PET-OMat-S (machine-learned potential) predicts that Al2SSe2 in I41md (pressurized to 2 GPa) has an atomic volume of 26.3 Å³/atom.
DFT-PBEsol predicts that K2HgCl4 in C2/m has a θD^el of 168.7 K.